Computed values

[PBEsol ΔSCF on r2SCAN+rVV10 geometries] (101)-oriented α-cristobalite SiO2 with a single-silanol surface concentration of 4.9 × 10¹⁴ cm⁻², C atom (in C12H16HfN; bonded to 3 H and C; one of 2 alike) of the adsorbed product of the step O-Hf(MeCp)2(OMe)* + NH3 → O-Hf(MeCp)2(NH2)* + MeOH (earlier: Hf(MeCp)2Me(OMe) binds at O-H and loses Me as CH4), coverage = 0.61/nm2 (remark: not checked against measurements; the product may have lower forms): core-level C 1s binding-energy shift (relative to C bonded to 3 H and C in gaseous Hf(MeCp)2Me(OMe)) = 0.28 eV
[PBEsol ΔSCF on r2SCAN+rVV10 geometries] bare monoclinic HfO2(-111), C atom (in C4H10Ga; bonded to 3 H and C; 2.2 Å above the adsorbate-free surface's top heavy atom) of the adsorbed product of the step GaEt3 → GaEt2* + Et*, coverage 0.76 per nm² (remark: not checked against measurements; the product may have lower forms): C 1s chemical shift ΔEb against C with 3 H and one C as neighbours in triethylgallium vapour = -0.67 eV